First-principles data

compound, system, method, remark, reaction energy [eV]
regular Si-O bond near the interface of HfO2 on Si(001), "0.4 Å into the Si from interface 1, the upper (001) face of Si against HfO2, total charge 0, reaction: among the atoms of Si-O + HF, a step that breaks Si-O, Hf-O, O-Hf, O-H, Hf-F, Hf-O, O-Hf, Hf-O and Hf-F and forms Si-F, O-H, O-Hf, O-Hf, Hf-O, Hf-O and O-Hf", r2SCAN+rVV10, one path at one site in one model; may include a change elsewhere in the stack; not checked against measurements, 2.26
a Ga dangling bond (backed by three N) near the interface of SiO2 on the polar faces of GaN, "0.7 Å into the GaN from interface 1, the Ga face, (0001), of GaN against SiO2, total charge 0, reaction: among the atoms of Ga-F + H2O, a step that breaks Ga-F, Ga-O and Ga-O and forms Ga-O, Ga-O and Ga-F", HSE06, one path at one site in one model; not checked against measurements, -1.47
missing O atom near the interface of a Si4O5N2 film on Si(001), "0.8 Å into the amorphous Si4O5N2 from interface 1, total charge 0, reaction: among the atoms of Si-Si + HF, a step that breaks F-H and forms Si-F and Si-H", HSE06, one path at one site in one model; an end point may not be fully relaxed; may include a change elsewhere in the stack; the products have a lower arrangement; not checked against measurements, -3.03
a Ge dangling bond (backed by two Ge and one O) near the interface of SiO2 on Ge(001), "0.6 Å into the Ge from interface 1, total charge 0, reaction: Ge• + HCl → Ge-Cl + H", HISS, "one path at one site in one model; the released atom ends up bonded, not free; an end point may not be fully relaxed; may include a change elsewhere in the stack; the path dips below its start; not checked against measurements", 0.61
Si_2O≡Si dangling bond near the Si(001)/HfSiO4 interface, "0.7 Å into the Si from interface 1, the upper (001) face of Si against HfSiO4, total charge 0, reaction: Si• + H2O → Si-OH + H", HISS, "one path at one site in one model; the start was held apart, and is no minimum; the released atom ends up bonded, not free; the path dips below its start; not checked against measurements", -0.92
"C adatom with one dangling bond and three Si back-bonds, positioned over a second-layer C, near the 4H-SiC/nitrided SiO2 interface on the polar faces", "0.5 Å into the amorphous SiO2 from interface 1, the Si face, (0001), of 4H-SiC against nitrided SiO2, total charge +1, reaction: C-H → bare C + H in a nearby bond", HISS, one path at one site in one model; the bonds that change differ from those named; an end point may not be fully relaxed; the path dips below its end; the same calculation in HSE06 missed its lab check, 2.16
an In dangling bond (backed by two As and two O) near the interface of Al2O3 on In-terminated InAs(001), "1.0 Å into the InAs from interface 1, the upper cation-terminated (001) face of InAs against Al2O3, total charge 0, reaction: In-H → bare In + H in a nearby bond", HISS, "one path at one site in one model; the atom ends bonded to another, not bare; the bonds that change differ from those named; an end point may not be fully relaxed; the path dips below its start; not checked against measurements", 0.28
regular Al-O bond near the interface of Al2O3-covered In0.5Ga0.5As(001) (As-terminated), "1.0 Å into the amorphous Al2O3 from interface 1, the upper As-terminated (001) face of In0.5Ga0.5As against Al2O3, total charge 0, reaction: Al-O + HCl → Al-Cl + H-O", RPBE, one path at one site in one model; the bonds that change differ from those named; an end point may not be fully relaxed; the path dips below its start; not checked against measurements, -0.69
"As–As bonded As dangling bond with two further Ga back-bonds, close to the Al2O3-on-As-terminated GaAs(001) interface", "1.6 Å into the GaAs from interface 2, the lower As-terminated (001) face of GaAs against Al2O3, total charge 0, reaction: among the atoms of As-H + HF, a step that breaks As-H, As-H, Ga-As and Al-F and forms As-As, As-H, Ga-H, Al-F, O-Al and Al-F", HISS, one path at one site in one model; an end point may not be fully relaxed; not checked against measurements, 0.58
regular Ga–O bond near the Al2O3/GaN(0001) interface, "0.1 Å into the amorphous Al2O3 from interface 1, the Ga face, (0001), of GaN against Al2O3, total charge 0, reaction: among the atoms of Ga-O + HF, a step that breaks Ga-O, Al-F, O-H and Al-F and forms Ga-F, O-H, O-Al and O-Al", RPBE, one path at one site in one model; not checked against measurements, 1.43
"unsaturated Si bond on an Si atom bonded to one Ge, one O and one Si near the interface of HfO2/SiO2 on Si0.5Ge0.5(001) with the in-plane lattice constant of Si", "0.7 Å into the Si0.5Ge0.5 from interface 1, the upper (001) face of Si0.5Ge0.5 against SiO2, total charge 0, reaction: Si• + NH3 → Si-NH2 + H", LC-ωPBE, "one path at one site in one model; the molecule starts bonded to another atom; the released atom ends up bonded, not free; not checked against measurements", 1.43
"near-interface Ge dangling bond backed by three Ge, HfO2 on Ge(001)", "0.7 Å into the Ge from interface 2, the lower (001) face of Ge against HfO2, total charge 0, reaction: Ge-H + H′2 → Ge-H′ + HH′", r2SCAN, one path at one site in one model; an end point may not be fully relaxed; the path dips below its start; not checked against measurements, 0.00
regular Si-O bond near the interface of SiO2 on Si(001), "0.7 Å into the amorphous SiO2 from interface 1, total charge 0, reaction: among the atoms of Si-O + HF, a step that breaks F-H and forms Si-F and O-H", HSE06, one path at one site in one model; the reactants have a lower arrangement; not checked against measurements, 0.53